## Rb2TiSeS2 (space group P-1)
r2SCAN+rVV10 results
E_f: -1.55 eV/atom

## Br12CsLi3Sn4 (space group Im-3, #204)
r2SCAN+rVV10 results
atomic volume: 31.9 A^3/atom

## FeN4Ti6 (space group Cmcm, #63)
r2SCAN meta-GGA results
reflectivity (450 nm): 50 %
reflectivity (550 nm): 52 %
reflectivity (633 nm): 55 %
reflectivity (650 nm): 56 %

## AuGa3Sc2 (space group P3m1, #156)
r2SCAN meta-GGA results
shear modulus: 58.1 GPa
Young modulus: 145 GPa
Poisson's ratio: 0.25
density: 7.51 g/cc
bulk modulus B: 94.1 GPa
universal anisotropy factor AU: 0.25

## FrAlF4·2H2O (space group C2/c, #15)
r2SCAN meta-GGA results
energy spacing of the two uppermost valence bands: 0.00 eV

## BaMg4Sn3 (space group P4/mmm, #123)
r2SCAN meta-GGA results
5d-projected local density of states at the Fermi level per eV per barium atom: 0.15
5s-projected local density of states at the Fermi level per eV per tin atom: 0.005
5p-projected local density of states at the Fermi level per eV per tin atom: 0.16

## BaF5Ga (space group P2_1, #4)
r2SCAN shifted to the HSE06 gap results
photon energy hν at the 1 per micron onset of direct absorption: 8.57 eV
calculated absorption onset energy minus bandgap: 0.17 eV
photon energy hν at the 10 per micron onset of direct absorption: 9.35 eV
direct absorption coefficient at 589 nm: 0.00 per μm
photovoltaic efficiency limit of a 0.5 μm film from direct optical transitions: 0.0 %

## Co4S8Sn (space group F-43m, #216)
r2SCAN meta-GGA results
occupied S 3p band centre relative to the VBM: -3.47 eV

## Au2In2Sr (space group Pnma, #62)
r2SCAN meta-GGA results
E_f: -0.64 eV/atom

## BaMgZn (space group C2/m, #12)
r2SCAN meta-GGA results
remark: metallic, and in good metals electrons carry most of the heat
ratio of bulk to shear moduli (K/G): 2.51
longitudinal sound velocity: 3.05 km s⁻¹
sound velocity vT (shear mode): 1.55 km s⁻¹
mean sound speed: 1.74 km s⁻¹
Debye temperature (ΘD): 163 K
minimal lattice thermal conductivity (k_min): 0.34 W/(m K)

## GaInS2Se2Zn (space group C2, #5)
r2SCAN meta-GGA results
conduction-band effective mass: 0.21 m_e

## Mn2NaO6Sb3 (space group C2/m, #12)
r2SCAN+U results
nearest-neighbour Sb–O distance: 2.13 Å
nearest-neighbour Mn–O distance: 2.15 Å
nearest-neighbour Na–O distance: 2.42 Å